Calculated properties

non-crystalline InGaZnO4 formed by cooling at 270 kelvin per picosecond, In atom (bonded to 6 O; 2.79 Å from the defect) at interstitial H (charge +1; as a hydroxyl; nearest metals In at 2.7 Å, Zn at 2.8 Å, In at 2.8 Å, In at 3.1 Å and In at 3.1 Å); HSE06 on r2SCAN geometries (remark: such values missed their lab check, which had only other elements; a learned potential made the glass; includes a lasting rearrangement of the glass); ¹¹⁵In NQCC (C_Q) -150 MHz